{"formula": "AgPSe", "sg": "Pnma", "case": "+1.6% biaxial strain parallel to (001), zero out-of-plane strain", "xc": "MACE-MPA-0 (machine-learned potential)", "energy relative to the unstrained cell [meV/atom]": 3.189, "mean in-plane stress, positive in tension [GPa]": 1.328}